Computed values

clean (110) surface of tantalum, surface Ta atom (bonded to H and 10 Ta, and to 2 Si of the adsorbate; 0.1 Å above the adsorbate-free surface's top heavy atom) beside reacted trisilylamine (split into H3NSi3 (on Ta) and 6 × H (on Ta)), surface coverage 0.81 nm⁻²; r²SCAN ΔSCF on r²SCAN+rVV10 geometries (remark: its lab check passed, but had no case like this; other products may be lower); core-level Ta 4f7/2 binding energy (from the Fermi level, calibrated to one measured line) 21.98 eV; core-level Ta 4f7/2 binding-energy shift (relative to the substrate's own line) 0.42 eV; initial-state part of the Ta 4f7/2 shift (relative to the substrate's own line) 0.41 eV; final-state (screening) part of the Ta 4f7/2 shift (relative to the substrate's own line) 0.01 eV